DFT results

CeIrIn5 [P4/mmm], tin replacing indium (Sn_In) (12-fold site), substituted fraction x = 1/20 by DFT-r2SCAN -> density of states within about 0.4 eV of the Fermi level 0.558 states/eV per atom, spin polarisation near the Fermi level 29.45 %, net spin moment of the cell 4.004 μB, largest spin moment on one atom 0.885 μB
1T-SiTe2 [P-3m1], Nb substituting for Si, 1 in 18 by HSE06+D3(BJ) (remark: doubtful) -> density of states within about 0.4 eV of the Fermi level 0.308 states/eV per atom
V2NbTa2C5 [R3m] by r2SCAN+SOC -> density of states within about 0.4 eV of the Fermi level 0.433 states/eV per atom
Zr4MgTi11Ru8 [I4mm] by DFT-r2SCAN -> density of states within about 0.4 eV of the Fermi level 0.698 states/eV per atom
L12 Fe3Pt, indium replacing platinum (In_Pt), substituted fraction x = 1/8 by DFT-r2SCAN -> density of states within about 0.4 eV of the Fermi level 0.852 states/eV per atom, spin polarisation near the Fermi level -72.87 %, largest spin moment on one atom 3.066 μB
Sc2GeTe [P63/mmc], phosphorus replacing germanium (P_Ge), substituted fraction x = 1/8 by DFT-r2SCAN -> density of states within about 0.4 eV of the Fermi level 0.259 states/eV per atom
CeAgCd2 [Fm-3m] by DFT-r2SCAN -> density of states within about 0.4 eV of the Fermi level 0.730 states/eV per atom, spin polarisation near the Fermi level 26.79 %, largest spin moment on one atom 1.011 μB
Sr2TiOsO6 [Fm-3m], neutral missing oxygen atom (V_O), cell size N_atoms = 40 by r2SCAN+D3(BJ) -> density of states within about 0.4 eV of the Fermi level 0.499 states/eV per atom
Sn3Si3C4Ge2 [Cm] by DFT-r2SCAN -> density of states within about 0.4 eV of the Fermi level 0.119 states/eV per atom
Mg6GaAl [P4/mmm] by r2SCAN+SOC -> density of states within about 0.4 eV of the Fermi level 0.392 states/eV per atom
Ga4AlBN4BiSb [Cm] by AM05 -> density of states within about 0.4 eV of the Fermi level 0.224 states/eV per atom
Co3Zn [P-6m2] by DFT-PBEsol -> density of states within about 0.4 eV of the Fermi level 0.964 states/eV per atom, spin polarisation near the Fermi level -36.00 %, shear modulus (Hill average) 72.61 GPa, Young's modulus (Hill average) 193.7 GPa, elastic constant C11 288.5 GPa, elastic constant C12 198.0 GPa
RhZnSb [F-43m] by HISS -> density of states within about 0.4 eV of the Fermi level 0.416 states/eV per atom
TiCu2Al [Fm-3m] by MS-B86bl -> density of states within about 0.4 eV of the Fermi level 0.423 states/eV per atom
Ta2Ru [Cmcm] by DFT-HSE06 -> density of states within about 0.4 eV of the Fermi level 0.499 states/eV per atom
YPtPdIn [P63mc], neutral missing platinum atom (V_Pt), cell size N_atoms = 32 by vdW-DF3-opt1 -> density of states within about 0.4 eV of the Fermi level 0.534 states/eV per atom